Computed values

[DFT-r2SCAN] Y₄PdCd(211) slab (F-43m): surface energy γ = 1.2 J/m2